PBEsol+D3(BJ) gives HgGa4Bi4Se [R3m] (remark: doubtful: it includes the strain energy of another functional's geometry) a heat of formation of 0.1 eV per atom.

DFT (PBEsol) predicts that Cs2InAs [Amm2] has a heat of formation of -0.3 eV per atom.

PET-OMat-S (machine-learned potential) gives TaRhRu [P63/mmc] a heat of formation of -0.3 eV per atom.

r2SCAN+SOC gives rhombohedral In<sub>3</sub>Ga<sub>2</sub>As<sub>2</sub>Sb<sub>3</sub> [R3m] a heat of formation of -0.3 eV per atom.

r2SCAN+rVV10+SOC gives rhombohedral Cd<sub>3</sub>Be<sub>2</sub>SSe<sub>4</sub> [R3m] a heat of formation of -0.7 eV per atom.

DFT (PBEsol) predicts that AlPt2In [Pmm2] has a heat of formation of -0.6 eV per atom.

DFT (PBEsol) gives Mo4CoSi [I422] a heat of formation of -0.2 eV per atom.

r2SCAN meta-GGA gives tetragonal KTaAs<sub>2</sub> [I-42d] a heat of formation of -0.3 eV per atom.

HSE06 hybrid DFT predicts that MgCdTe2 [Pmc21] has a heat of formation of -0.8 eV per atom.

revTPSS gives monoclinic Ba<sub>4</sub>Sr<sub>2</sub>Te<sub>3</sub>S<sub>3</sub> [Cm] (remark: doubtful: it includes the strain energy of another functional's geometry) a heat of formation of -2.0 eV per atom.

DFT (PBEsol) predicts that tetragonal Lu<sub>2</sub>SbO<sub>2</sub> [I4/mmm] has a heat of formation of -2.7 eV per atom.

r2SCAN meta-GGA gives rhombohedral BiCrF<sub>6</sub> [R-3] a heat of formation of -2.8 eV per atom.

RPA@r2SCAN predicts that rhombohedral Ti<sub>2</sub>GaO [R3m] has a heat of formation of -1.5 eV per atom.

r2SCAN+rVV10 gives Mo3Ni [Cmmm] a heat of formation of 0.1 eV per atom.

TM gives monoclinic Cd<sub>6</sub>S<sub>3</sub>Se<sub>2</sub>Te [C2/m] (remark: doubtful: it includes the strain energy of another functional's geometry) a heat of formation of -0.5 eV per atom.

vdW-DF2 gives tetragonal Ru<sub>2</sub>Co<sub>3</sub>Ag [P4/mmm] (remark: doubtful: it includes the strain energy of another functional's geometry) a heat of formation of 0.3 eV per atom.